Computed values

formula  space group  system  theory  theoretical lowest direct bandgap [eV]
SrAg2SnS4  I222  uniaxially strained by -1.6% along [010]  N12-SX  1.869